[r2SCAN] Mo2As3 [C2/m], +1.6% biaxial strain in the (001) plane: longest distance from Mo to its first shell of neighbours = 3.326 Å, strain normal to the (001) plane = -0.778 %
[r2SCAN] monoclinic V7Mo2 [C2/m], +0.75% (100) biaxial strain: longest distance from Mo to its first shell of neighbours = 2.638 Å, strain normal to the (100) plane = -0.695 %
[r2SCAN] orthorhombic MoFe2B4 [Immm], -2% (001) biaxial strain: longest distance from Mo to its first shell of neighbours = 2.448 Å, strain normal to the (001) plane = 1.206 %
[r2SCAN] monoclinic MoRu6 [C2/m], -0.8% (001) biaxial strain: longest distance from Mo to its first shell of neighbours = 2.719 Å, strain normal to the (001) plane = 0.723 %
[r2SCAN] orthorhombic TiTaRe2Mo2 [Imm2]: longest distance from Mo to its first shell of neighbours = 2.598 Å
[r2SCAN+D3(BJ)] MoSeTe [Pm], -1% biaxial strain in the (001) plane: longest distance from Mo to its first shell of neighbours = 2.854 Å, strain normal to the (001) plane = 1.200 %
[r2SCAN] orthorhombic MoCr2Ge [Ama2], -2% (010) biaxial strain: longest distance from Mo to its first shell of neighbours = 2.916 Å, strain normal to the (010) plane = 1.658 %
[r2SCAN] Nb2MoO8 [Cmm2], at 5 GPa: longest distance from Mo to its first shell of neighbours = 1.890 Å, change in volume = -2.931 %
[r2SCAN] orthorhombic Mo4Ir2PtAg [Pmm2]: longest distance from Mo to its first shell of neighbours = 2.880 Å
[r2SCAN] Nb2Mo5 [C2/m], -3% biaxial strain in the (001) plane: longest distance from Mo to its first shell of neighbours = 2.793 Å, strain normal to the (001) plane = 2.618 %
[r2SCAN] monoclinic TiAlMo12 [P2/m], P = 3 GPa: longest distance from Mo to its first shell of neighbours = 3.159 Å, change in volume = -1.192 %
[r2SCAN] orthorhombic MoPt2 [Immm], -2% (010) biaxial strain: longest distance from Mo to its first shell of neighbours = 2.773 Å, strain normal to the (010) plane = 2.000 %
[r2SCAN] monoclinic TaNb2Mo2W6 [Cm], -1% (100) biaxial strain: longest distance from Mo to its first shell of neighbours = 2.798 Å, strain normal to the (100) plane = 0.842 %
[r2SCAN] orthorhombic Ti2MoGe6 [C222]: longest distance from Mo to its first shell of neighbours = 2.835 Å
[PBEsol] orthorhombic Mo2Ag3Co3 [Amm2], ε_[010] = +1.5%, uniaxial: longest distance from Mo to its first shell of neighbours = 2.832 Å, mean transverse strain = -0.554 %
[r2SCAN] monoclinic Ti4Mo3 [C2/m], -1.5% (100) biaxial strain: longest distance from Mo to its first shell of neighbours = 2.807 Å, strain normal to the (100) plane = 1.783 %
[r2SCAN] monoclinic Nb10Mo [C2/m], P = 6 GPa: longest distance from Mo to its first shell of neighbours = 2.817 Å, change in volume = -3.063 %
[r2SCAN] orthorhombic W3Mo4 [Fmm2], P = 4 GPa: longest distance from Mo to its first shell of neighbours = 2.731 Å, change in volume = -1.317 %
[r2SCAN] orthorhombic V2MoO8 [Cmm2], ε_[100] = -0.75%, uniaxial: longest distance from Mo to its first shell of neighbours = 1.903 Å, mean transverse strain = 0.313 %
[r2SCAN+rVV10] monoclinic ZrMo2SnSe8 [P2/m], P = 2 GPa: longest distance from Mo to its first shell of neighbours = 2.585 Å, change in volume = -4.639 %
[r2SCAN] orthorhombic ordered MoIn0.5Ga0.5O4 [Imm2]: longest distance from Mo to its first shell of neighbours = 2.049 Å
[r2SCAN] CuNbMo14 [Cmmm], at 6 GPa: longest distance from Mo to its first shell of neighbours = 3.176 Å, change in volume = -2.199 %
[r2SCAN] monoclinic ordered TaMo0.5W0.5SiC3 [Cm], +2.4% (001) biaxial strain: longest distance from Mo to its first shell of neighbours = 2.165 Å, strain normal to the (001) plane = -2.134 %
[r2SCAN] TiNb2Mo3 [Cmmm], -0.75% biaxial strain in the (010) plane: longest distance from Mo to its first shell of neighbours = 2.800 Å, strain normal to the (010) plane = 1.085 %
[r2SCAN] orthorhombic Mo4Co3Ir [Pmm2], P = 6 GPa: longest distance from Mo to its first shell of neighbours = 2.731 Å, change in volume = -1.971 %
[r2SCAN] B19 MoRh: longest distance from Mo to its first shell of neighbours = 2.778 Å
[r2SCAN] orthorhombic MoCoGe [Pnma], P = 2 GPa: longest distance from Mo to its first shell of neighbours = 2.859 Å, change in volume = -0.846 %
[r2SCAN] monoclinic MoNbAs3 [C2/m], -0.8% (100) biaxial strain: longest distance from Mo to its first shell of neighbours = 2.623 Å, strain normal to the (100) plane = 0.367 %
[r2SCAN] orthorhombic MoRh2Pt [Pmm2], ε_[010] = +1.5%, uniaxial: longest distance from Mo to its first shell of neighbours = 2.774 Å, mean transverse strain = -0.452 %
[PBEsol] SrMoO3 [Imma]: longest distance from Mo to its first shell of neighbours = 1.976 Å
[PBEsol] orthorhombic BaSe2Mo2O11 [Cmc2_1], +0.75% (010) biaxial strain: longest distance from Mo to its first shell of neighbours = 2.220 Å, strain normal to the (010) plane = -0.962 %